Simulation summary

1. W2FeB6 (space group P63/mmc): DFT (r2SCAN) crystallographic density Dx 9.98 g/cm³, atomization energy per atom 6.66 eV per atom, density of states at the Fermi level 0.185 per eV per atom
2. MgMnTe2 (space group P3m1): r2SCAN+rVV10 magnetic moment per atom 0.0 Bohr magnetons per atom
3. spinel V3O4: DFT (r2SCAN) bulk modulus 201 GPa
4. MgW3CN4 (space group R3m): DFT (r2SCAN) magnetic moment per atom 0.0 Bohr magnetons per atom
5. Pt3Se2 (space group C2/m): the learned potential PET-MAD, at its own relaxed structure and not DFT's MLIP-relaxed volume 18.08 Å^3/atom, formation energy from a machine learning potential at its own optimized geometries -0.132 eV per atom, ML-potential decomposition energy (negative if stable, all structures relaxed with the same potential) 204 meV per atom
6. LuGaO (space group P21/c): DFT (r2SCAN) crystallographic density Dx 8.93 g/cm³, decomposition energy (negative if stable) 97 meV per atom, atomization energy per atom 5.61 eV per atom, density of states at the Fermi level 0.16 per eV per atom
7. GaP3N6 (space group Pna21): r2SCAN+rVV10 cell volume per atom 11 Å^3/atom
8. NaFe4In5Mo6O32 (space group P1): r2SCAN+U cell volume per atom 13 Å^3/atom
9. Zn3In4Te9 (space group C2): r2SCAN+rVV10 magnetic moment per atom 0.0 Bohr magnetons per atom
10. W4Sb2Se11 (space group R3): optB86b-vdW cell volume per atom 25 Å^3/atom
11. Mo2Si2O7 (space group Fdd2): r2SCAN+DMFT at 600 K, paramagnetic largest instantaneous local magnetic moment along one axis from DMFT 2.94 μB, maximum single-axis long-lived local moment of the paramagnetic phase from DMFT 2.80 μB, paramagnetic bandgap Eg calculated with DMFT 2.1 eV
12. Cu3FeRh4O9 (space group P-6m2): r2SCAN+U stabilisation energy of spiral magnetic order with respect to the lowest-energy collinear order 17.2 meV per magnetic atom, twist rate of the spin spiral 768 ° per nm, pitch length of the magnetic spiral 5 Å, canting angle from collinear alignment of the spin spiral's closest spins that rotate relative to each other 60 deg
13. Y2Mg2O5 (space group P-3m1): DFT (r2SCAN) cell volume per atom 13 Å^3/atom
14. AgZn3ScSe5 (space group P3m1): r2SCAN+rVV10 formation energy -1.0 eV per atom
15. GeSbSe4 (space group Imm2): r2SCAN+rVV10 crystallographic density Dx 4.98 g/cm³, decomposition energy (negative if stable) 24 meV per atom, atomization energy per atom 3.19 eV per atom
16. SrTi3O4 (space group C2/m): r2SCAN+U formation energy -2.7 eV per atom
17. YFe2IrB2 (space group R-3m): DFT (r2SCAN) rigidity modulus 111 GPa, Young's modulus 269 GPa
18. Cr2SiOSe4 (space group R3m): r2SCAN+rVV10 formation energy -1.1 eV per atom
19. SnGeO4 (space group Cmmm): r2SCAN+rVV10 crystallographic density Dx 6.62 g/cm³, decomposition energy (negative if stable) 35 meV per atom, atomization energy per atom 5.05 eV per atom
20. TbRuO4 (space group P21/c): DFT (r2SCAN) maximal altermagnetic spin-splitting energy 0.16 eV, mean altermagnetic band splitting 0.037 eV, energy of the lowest non-altermagnetic order relative to the lowest altermagnetic order -1.5 meV per magnetic atom
21. arsenic tritelluride (space group I213): DFT (r2SCAN) formation energy 0.1 eV per atom; vs observed: As2Te3 (C2/m): formation enthalpy = -9 kcal/mol (298 K)
22. SrMn2Co2Al2Ge2 (space group P4mm): DFT (r2SCAN) cell volume per atom 16 Å^3/atom
23. Ni2C (space group P-3m1): DFT (r2SCAN) crystallographic density Dx 7.19 g/cm³, decomposition energy (negative if stable) 28 meV per atom, atomization energy per atom 5.61 eV per atom, density of states at the Fermi level 0.76 per eV per atom
24. La2Mn2Ge2N (space group C2/m), (001) surface: DFT (r2SCAN) work function 3.2 eV
25. Mn3Zn2Ge5 (space group Amm2): DFT (r2SCAN) crystallographic density Dx 6.29 g/cm³, decomposition energy (negative if stable) 49 meV per atom, atomization energy per atom 3.25 eV per atom, density of states at the Fermi level 0.30 per eV per atom
26. Rh2O3(II)-type iron(III) oxide: r2SCAN+U with spin-orbit coupling canting angle of the magnetic moments 0.03 deg, weak FM moment per magnetic site 0.003 μB
27. Ni3GeS5 (space group P-3m1): r2SCAN+rVV10 formation energy -0.5 eV per atom
28. BeZnP2 (space group Cmcm): DFT (r2SCAN) cell volume per atom 17 Å^3/atom
29. CdPb2As2 (space group R-3m): r2SCAN+rVV10 computed bandgap energy 0.0 eV
30. Ga2B (space group P-1): DFT (r2SCAN) crystallographic density Dx 5.18 g/cm³, decomposition energy (negative if stable) 77 meV per atom, atomization energy per atom 3.88 eV per atom, density of states at the Fermi level 0.21 per eV per atom
31. Sr2LaScO5 (space group P21): DFT (r2SCAN) crystallographic density Dx 5.22 g/cm³, decomposition energy (negative if stable) 45 meV per atom, atomization energy per atom 6.27 eV per atom
32. CuZr2O5 (space group P-1): DFT (r2SCAN) formation energy -3.0 eV per atom